Computed values

- Ta7CrAu4 in I4mm: DFT (r2SCAN) density of states within about 0.4 eV of the Fermi level 0.560 states/eV per atom